Calculations on the band of the Si-O stretch of OH bonded to Hf and Si (one mode per cell) at the reacting site after the step O-H* + Hf(NEt2)4 → O-Hf(NEt2)3* + HNEt2 on SiO2(101) (α-cristobalite, 4.9 single silanols/nm²) (cell covering 1.6 square nanometres) with PBEsol (remark: the product may have lower forms) yield a mean length of the bonds involved in the stretch of 1.657 Å.

With rev-vdW-DF2, we obtain for the band of the symmetric N-H stretch of NH2 bonded to Si (one mode per cell) at the reacting site before the step N-H* + N-Hf(NH2)3* → (N)2Hf(NH2)2* + NH3 (earlier: HfCl4 binds at N-H and loses Cl as HCl, then NH3 replaces the grafted group's Cl with NH2, releasing HCl (three times)) on NH2/NH-terminated β-Si3N4(0001) (6.0 NH2 nm⁻², 6.0 NH nm⁻²) (cell covering 1.5 square nanometres) a mean length of the bonds involved in the stretch of 1.024 Å.

With rev-vdW-DF2, we obtain for the band of the Si-Cl stretch of Cl bonded to Si (one mode per cell) at the reacting site before the step Cl* + H* → HCl(g) (at neighbouring atoms of two dimers in one row (Si-Cl and C-H)) on (001)-oriented silicon (2×1 surface, bare apart from the active site) (cell covering 2.4 square nanometres) a mean length of the bonds involved in the stretch of 2.114 Å.